Computed values

PdCuP [P-62m], S substituting for P (9-fold site), 11.1% S
functional: DFT (r2SCAN)
density of states within about 0.4 eV of the Fermi level: 0.398 states/eV per atom

Zr3Co2Ni2Si5 [Pmm2], Fe substituting for Co (next to 6 Si and 2 Zr), 1 in 4
functional: PBE+rVV10L
remark: doubtful: the average over energy may be far from the value at the Fermi level itself, and can even change the other way
density of states within about 0.4 eV of the Fermi level: 0.404 states/eV per atom

hexagonal MoNbS4 [P-6m2]
functional: PBE+D3(BJ)
density of states within about 0.4 eV of the Fermi level: 0.359 states/eV per atom

trigonal Ge2SbGaTe5 [P3m1]
functional: optB88-vdW
density of states within about 0.4 eV of the Fermi level: 0.325 states/eV per atom